Calculated properties

Ga–O bond-breaking reaction between HF2⁻ and Ga(OH)2(H2O)-OSi(OH)3 (gallium silicate in the cluster approximation) under aqueous conditions, 3 extra explicit H2O, [etchant] = 1 M, incoming ligand coordinates to the metal first
functional: ωB97M-V/C-PCM//B3LYP-D4
remark: this method missed its lab check; the metal has fewer neighbors than in many solids, so may react far more easily than its film; the metal may hold too few waters; ωB97M-V's barriers on metals are below measured ones; forms with a further bridge, which can be much lower, were left out
largest free energy barrier at 25 °C measured from the reactants or any preceding minimum: 36.5 kJ/mol
log10 of the reaction rate per bond in 1/s from the Eyring equation at 25 °C with 1 M etchant: 6.4

gas-phase dissociation SeCl(OiPr)⁺ → Se(OiPr) + Cl⁺
functional: ωB97M-V//ωB97X-D3(BJ)
remark: not checked against measurements; the ion is at best metastable
energy of dissociation at 0 K: 7.17 eV

tetragonal (P42/nmc) phase of Hf0.5Zr0.5O2 doped with Sc on 12.5% of cation sites, with 3.12% of the O sites vacant for charge compensation, in-plane cell vectors of the polar phase's (111) plane scaled by +2% biaxial strain, own orientation of lowest energy, one special quasi-random Hf14Zr14Sc4O62 cell
functional: r²SCAN+rVV10
remark: the tetragonal cell is distorted, and is tetragonal only on average
average dynamical charge of Sc, Born (transverse): 3.88 e
average dynamical charge of Hf, Born (transverse): 5.19 e
average dynamical charge of Zr, Born (transverse): 5.30 e
average dynamical charge of O, Born (transverse): -2.62 e

ZnF2 adsorbed on the Ru (0001) facet
functional: rev-vdW-DF2
remark: this method missed its lab check on binding energies
harmonic free energy of adsorption at 10 Pa and 200 °C: -0.68 eV
harmonic free energy of adsorption at 10 Pa and 300 °C: -0.45 eV
harmonic free energy of adsorption at 10 Pa and 400 °C: -0.22 eV

Re(0001) + 5.7 Cl nm⁻² (terrace), etch step *ReCl3 + *Cl → ReCl4(g) (the Re is an adatom, and takes Cl from the terrace), 1.05 nm² surface cell
functional: rev-vdW-DF2//r²SCAN+rVV10
remark: not checked against measurements; the open-shell product is less sure
effective activation energy E_a,eff (largest uphill climb from any state to a later one, desorption included): 4.42 eV

amorphous Al2O3 with 7.2 OH per nm², C atom (bonded to O and 2 C; one of 2 alike) of intact adsorbed acetylacetone (enol), coverage 0.90 per nm²
functional: HSE06 ΔSCF on r²SCAN+rVV10 geometries
remark: not checked against measurements; one small patch, and a learned potential made the glass; the surface is metastable, as it has a lower form; less sure, as electrons probably drifted into a level that the hole pulls down
E_B(C 1s) − E_B(C 1s of Hacac gas, site bonded to O and 2 C with heavy atoms at 1.31, 1.38 and 1.49 Å): 0.34 eV

bare Co(0001), reaction Hf(NMe2)4 → Hf(NMe2)3* + NMe2* (Hf(NMe2)4 = tetrakis(dimethylamido)hafnium) at a full inhibitor layer of butanethiol (bound by BuSH → C4H9S* + ½ H2; 6.1 per nm²), 1.47 nm² cell, gas at 10 Pa
functional: transition-state theory on rev-vdW-DF2//r²SCAN+rVV10
remark: not checked against measurements; a structure isn't fully relaxed; a surface atom is drawn up, over an unknown barrier; an inhibitor lifts off the surface, over an unknown barrier; from a constrained structure, not a true saddle; includes a rearrangement of the surface; the inhibitors move aside, over an unknown barrier; with estimated vibrations
Arrhenius activation energy for reaction from the adsorbed state (250 °C): 4.65 eV
log10 of the rate constant from the adsorbed state in s⁻¹ at 250 °C: -34.9
log10 of the reaction probability per impingement at T = 250 °C: -51.0

cubic Ag (silver) (space group No. 225), substitutional gallium (Ga_Ag)
functional: PBEsol + defect scattering theory
residual resistivity increase per at.% of defects, dilute limit: 2.22 μΩ cm per at.%

a-SiOCN (11 at.% H, Si40O40N18C10H14 supercell), one CO molecule, transition state, bottleneck of one cell, ring atoms: 7 Si, 2 N and 5 O, center to nearest atom of unperturbed glass: 1.76 Å, shortest contact: 2.35 Å for C–O
functional: r²SCAN+rVV10
remark: the glass is a bond-switching model; for the intact gas, which may also react with the glass
overall charge on the molecule by Bader partitioning: -0.04 e
molecular bond length: 1.140 angstrom
maximum displacement magnitude among the glass matrix atoms: 1.40 angstrom
E_strain (glass): 0.89 eV

gas-phase electron-impact dissociative ionization RuCl(NH2) + e⁻ → NH2⁺ + RuCl + 2e⁻
functional: r²SCAN-D4//ωB97X-D3(BJ)
remark: not checked against measurements
minimum energy thermochemically required for the reaction at 0 K: 14.27 eV

reaction Ni(CH2CHCH2)(Cp)* → Ni(cyclo[CCHCHCHCH])(CH2CHCH2)* + H* on Al/Ni-terminated NiAl(110) precovered with 12.8 Al per nm², surface cell area 0.94 nm²
functional: harmonic transition-state theory on RPBE//rev-vdW-DF2
log10 of the forward rate coefficient in s⁻¹ at 200 °C: 3.1
log10 of the forward rate coefficient in s⁻¹ at 300 °C: 4.8
log10 of the forward rate coefficient in s⁻¹ at 400 °C: 6.0
log10 of the fraction of gas-phase collisions with the surface that lead to reaction at 300 °C: -13.3

Na adatom on porous free-standing graphene lacking one six-atom ring, with 6 in-plane O atoms taking the place of the rim atoms
functional: r²SCAN+rVV10
remark: this method missed its lab check
binding strength at the deepest site, measured from the isolated atom (positive if bound): 1.88 eV
lowest-energy-site energy with respect to bulk sodium: -0.75 eV
relative energy of the deepest site (zero: adatom on pristine sheet): -0.96 eV